NiCo3Si4 (space group R3) was studied in r2SCAN, where its states at the Fermi level equals 0.41 per eV per atom. Within r2SCAN, Ag2Mg3Y (space group P6/mmm) is found to have a daylight through a 10 nm film of 31 %, a width of hyperbolic range of 0.00 eV and a mean interband ε2 from 800 to 2500 nm of 39. Within r2SCAN, Sc6CO3N2 (space group C2/m) is found to have an elastic constant (C46) of -1.3 GPa. SnCd2O4 (space group Pbam) was studied in r2SCAN, where its electrons per atom (filled shells, Cd 4d) equals 9.9, its band centre from the valence band top (filled shells, Cd 4d) equals -6.41 eV, its electrons per atom (filled shells, Sn 5s) equals 0.7, its band centre from the valence band top (filled shells, Sn 5s) equals -6.04 eV, its electrons per atom (filled shells, Sn 5p) equals 0.9 and its band centre from the valence band top (filled shells, Sn 5p) equals -3.44 eV.